Compound, Case, Theory, Remark, E_des of the gaseous product [eV]
amorphous Si₃N₄ slab bearing 4.3 NH₂ and 4.3 NH per square nanometer of surface, "etch step (*N)2(*NH)Si(NH2) + HF(g) + H2O(g) → (*N)(*NH)SiF(NH2) + *NH + H2O(g) (HF breaking the Si-N back bond (to *N), with H2O as the proton's relay), reacting Si initially has N nearest neighbors at 1.71, 1.71, 1.81 and 1.85 Å and loses its bond to the one at 1.81 Å, 1.16 nm² cell", RPBE//r2SCAN+rVV10, "not checked against measurements; a better way to the gas may need less; its edge-sharing tetrahedra may be unusually reactive; one patch of a glass that a learned potential made; one site of one small amorphous model; the surface is metastable, as it has a lower form", 0.12
α-cristobalite SiO₂(101) surface with 4.9 NH₂ groups per nm², "etch step (*O)SiF3 + HF(g) → *OH + SiF4(g) (HF breaking the last Si-O back bond; once the site has reacted with 2 HF), 1.63 nm² surface cell", r2SCAN+rVV10, "not checked against measurements; a better way to the gas may need less; the surface is metastable, as it has a lower form", 0.49